How well do first-principles methods describe GaSb-I?

Lattice constant a. Calculations give 6.14 Å with HSE, 6.131 Å with vdW-DF-cx, 6.203 Å with optB88-vdW, 6.112 Å with GGA-PBEsol, 6.056 Å with DFT-LDA, 6.117 Å with r2SCANh, 6.133 Å with r²SCAN, 6.151 Å with r2SCAN-L, 6.087 Å with OFR2, 6.119 Å with SCAN, 6.215 Å with GGA-PBE, 6.284 Å with RPBE, 6.079 Å with HSEsol and 6.131 Å with PBE0. Measurements give 6.13 Å (zincblende), 6.095 Å (zincblende, 77 K) and 6.096 Å (300 K).

Electronic dielectric constant. Calculations give 15.4 with r2SCAN+rVV10 with independent particles and r2SCAN+rVV10's gap, on the r2SCAN+rVV10 structure, 13.7 with HSE, 13.2 with HSE06+D3, 13.8 with HSEsol, 13.71 with HSE06, on the structure from r2SCAN+rVV10, 15.2 with r2SCAN, on the r2SCAN+rVV10 structure, 15.6 with r²SCAN, 13.7 with r2SCAN+rVV10 with independent particles and HSE06's gap, on the r2SCAN+rVV10 structure, 13.5 with r2SCAN+rVV10 with independent particles and G0W0's gap, on the r2SCAN+rVV10 structure, 15.2 with r2SCAN, on the r2SCAN+D4 structure, 15.17 with r2SCAN+rVV10 and r2SCAN, 15.1 with r2SCAN+D3, 13.7 with r2SCAN+rVV10 shifted to the HSE06 gap and 13.52 with r2SCAN+rVV10 with independent particles and G0W0's gap. In the lab it is 14.44 (zincblende, 4 K, infrared reflectivity), 14.4 (table mostly at 300 K) and 14 (zincblende).

Debye temperature. Calculations give 246.7 K with PET-MAD-S 1.6+D3(BJ) (machine-learned potential), 278 K with HSEsol, 265 K with B3LYP, 254.3 K with GGA-PBEsol, 246.7 K with GGA-PBE, 279 K with HSE06+D3, 244 K with RPBE, 275 K with HSE, 259.1 K with r²SCAN, 263.5 K with DFT-LDA, 109.2 K with CHGNet 0.3.0 (machine-learned potential), 277 K with PBE0, 252 K with PBE+D3 and 246.2 K with PET-MAD-S 1.6 (machine-learned potential). In the lab it is 270 K (sphalerite, at 80 K).

Transverse speed of sound. Calculations give 2.406 km/s with r²SCAN, 2.324 km/s with GGA-PBE, 2.414 km/s with DFT-LDA, 2.286 km/s with PET-MAD-S 1.6 (machine-learned potential), 2.403 km/s with r2SCAN+D3(BJ), 2.5 km/s with r2SCAN+rVV10, 2.28 km/s with rVV10, 2.345 km/s with PBE+D3(BJ), 2.389 km/s with r2SCAN+D4, 2.162 km/s with PET-OMAD-S (machine-learned potential), 2.351 km/s with GGA-PBEsol, 2.34 km/s with RPBE, 2.376 km/s with PBEsol+D3(BJ) and 2.319 km/s with revPBE. Experiment gives 2.52 km/s.

Density. Calculations give 5.5 g/cm³ with HSE, 5.57 g/cm³ with GGA-PBEsol, 5.516 g/cm³ with r²SCAN, 5.726 g/cm³ with DFT-LDA, 5.59 g/cm³ with r2SCAN+rVV10, 5.75 g/cm³ with HSE06+D3, 5.67 g/cm³ with HSEsol and 5.298 g/cm³ with GGA-PBE. Measurements give 5.61 g/cm³ (cubic), 5.63 g/cm³ (zincblende, 300 K) and 5.613 g/cm³ (zincblende).

Hole mobility at 300 K. Calculations give 932.5 cm²/(V s) with PBEsol on HSE06 bands + SOC. In the lab it is 680 cm²/(V s) (300 K, drift mobility, purest material).